| crystal | system | functional | shortest B–Mo bond length between adsorbate and surface [Å] | shortest H–Mo bond length between adsorbate and surface [Å] | d_max(B-H) within the adsorbate [Å] |
|---|---|---|---|---|---|
| BH3 adsorbed on Mo(321) precovered with 3.6 N(CH3)2 per nm² | 1.11 nm² cell | rev-vdW-DF2 | 2.33 | 1.89 | 1.43 |